K24Ag7FeF48 (potassium silver iron fluoride) (space group #2) / hybrid DFT (HSE06) / theoretical band gap 2.8 eV
Nb3GaSi (niobium gallium silicide) (space group #65) / DFT (r2SCAN) / volume 16 Å³/atom
VCr2AlB4 (vanadium chromium aluminum boride) (space group #47) / DFT (r2SCAN) / bulk modulus 208 GPa
defect chalcopyrite zinc aluminum selenide / DFT (r2SCAN) / shear modulus 28 GPa / Young's modulus 69 GPa
Ti3Re2In (space group P4/mmm), (001) surface / RPBE / adsorption energy of OH by RPBE -1.56 eV / adsorption energy of Cl by RPBE -2.20 eV / adsorption energy of Cl less that of OH by RPBE -0.646 eV
Sb3Se6Tb (space group #11), start: r²SCAN / GW (G₀W₀@r²SCAN) (remark: 4f levels left out) / theoretical band gap 1.1 eV
AlHO5S (space group #15), (100) surface plane / DFT (r2SCAN) / surface energy 0.5 J/m2
BaTl8 (space group I4/mmm) / r²SCAN+rVV10 (remark: metallic, and in good metals electrons carry most of the heat) / Debye mean of the sound speeds 1.09 km/s / highest sound speed in any direction 2.35 km/s / lowest sound speed in any direction 0.71 km/s / acoustic impedance of a polycrystal 23.4 MRayl / least lattice thermal conductivity at 300 K by Cahill's model 0.23 W/(m K)
YInS3 (yttrium indium sulfide) (space group #11) / DFT (r2SCAN) / volume 28 Å³/atom
GaAlO3 (gallium aluminum oxide) (space group #33) / r²SCAN+rVV10 / bulk modulus 214 GPa
AcIn3Al8Sb12 (actinium indium aluminum antimonide) (space group #1) / HSEsol / theoretical band gap with spin-orbit coupling 0.80 eV / density 5.07 g/cm³ / energy above competing phases 88 meV/atom
Hf8N7 (hafnium nitride) (space group #225), non-spin-polarized / DFT (r2SCAN) / density 13.70 g/cm³ / cohesive energy 7.40 eV/atom / states at Fermi level 0.382 per eV per atom
SrMg intermetallic (space group #221) / DFT (r2SCAN) / formation energy 0.0 eV/atom
CsBaFe4As4 (space group P4/mmm) / DFT (r2SCAN) / density 5.75 g/cm³ / energy above competing phases 25 meV/atom / cohesive energy 3.81 eV/atom / states at Fermi level 0.58 per eV per atom
AsInS4 (space group #82), interstitial oxygen atom (O_i) / r²SCAN, against HSE06's band edges (remark: relaxed again to a volume 9% larger than its try's) / defect's donor level, below the conduction-band bottom 2.11 eV / defect's acceptor level, above the valence-band top 2.49 eV / defect's deepest level, from the nearer band edge 0.93 eV
Al35ZrN36 (space group P3m1) / DFT (r2SCAN) (remark: the magnetic order is undecided) / magnetic moment 0.0 μB/atom